According to r²SCAN, AgAuIn2 [Amm2] has a real dielectric function ε1(633 nm) of -27 and an imaginary part of the relative permittivity at 633 nm of 22.
According to r²SCAN, CaLaZn4 [Imm2] has a formation energy of -0.36 eV per atom.
According to r²SCAN, Y2ScZnO [P4/mmm] has a Sc–O nearest-neighbor distance of 2.19 Å, an Y–O nearest-neighbor distance of 2.35 Å and an Y–Zn nearest-neighbor distance of 3.22 Å.
According to r²SCAN, Ca2ScPt7Si3 [I-4m2] has a N(EF) of 0.24 per eV per atom.
At the r²SCAN level, ScPd5Sn [P4/mmm] shows a shear modulus μ of 55.7 GPa, an E of 148 GPa, a Poisson's coefficient ν of 0.33, a theoretical density of 9.65 g cm⁻³, a bulk modulus (K) of 146 GPa and a universal anisotropy index A^U of 0.73.
At the r²SCAN level, the 119Sn Mössbauer spectrum of Sc2CoAgSn2 [P3m1] shows a mean IS (vs. CaSnO3 or SnO2) of 1.64 mm/s.
At the r2SCAN+U+rVV10 shifted to the HSE06 gap level, FeScO2Br2 [Pmm2] shows an optical absorption edge at 1 μm⁻¹ (direct transitions only) of 2.85 eV, a computed onset energy in excess of the band gap Eg of 0.05 eV, an optical absorption edge at 10 μm⁻¹ (direct transitions only) of 3.32 eV, an α_direct at λ = 589 nm of 0.00 per μm and a theoretical maximum power conversion efficiency of a 0.5 μm thick solar cell from direct absorption of 6.3 %.
According to r²SCAN, ZrAl3-type MnPd3 has a highest spin moment in any atom-centred sphere of 4.20 μB. Measurements on MnPd3 (I4/mmm) find an ordered moment of 4.1 μB (long-period Cu3Au-type superlattice, powder, for Mn, neutron diffraction).